First-principles data

rev-vdW-DF2 run on dissociation step *Mo(CH3)F4 → *MoF4 + *CH3 on the (110) facet of Mo (remark: this method missed its lab check) finished: energy barrier for the surface reaction from the adsorbed initial state = 0.64 eV
optB88-vdW//rev-vdW-DF2 run on reaction Rh(cod)(Cp)* → Rh(cod)* + (Cp)* on Rh(211), cod: 1,5-cyclooctadiene (remark: the same calculation in rev-vdW-DF2 missed its lab check) finished: energy barrier for the surface reaction from the adsorbed initial state = 0.18 eV, transition-state level on the energy profile, with the gas-phase reactant as zero = -2.89 eV
RPBE//rev-vdW-DF2 run on CH3O* → CH3* + O* on Ru(10-11) finished: energy barrier for the surface reaction from the adsorbed initial state = 1.33 eV
RPBE//rev-vdW-DF2 run on CH3NCH* → CH3N* + CH* on Si-terminated C54-TiSi2(111) (remark: the surface itself rearranges) finished: energy barrier for the surface reaction from the adsorbed initial state = 0.96 eV